Formula; Space group; System; Functional; Result
Hf(SeO3)2; #146; -; r2SCAN+rVV10; "nearest-neighbour Se–O distance 1.70 Å; nearest-neighbour Hf–O distance 2.07 Å"
InAl2As3; #9; As on the Al site (As_Al), 4a site at (0.0, 0.42, 1); DFT-HSE06; "(2+/+) defect level above the top of the valence band 0.72 eV; (2+/+) defect level below the bottom of the conduction band 1.32 eV; (+/0) defect level above the top of the valence band 1.12 eV; (+/0) defect level below the bottom of the conduction band 0.92 eV; (0/-) defect level above the top of the valence band 2.00 eV; (0/-) defect level below the bottom of the conduction band 0.04 eV"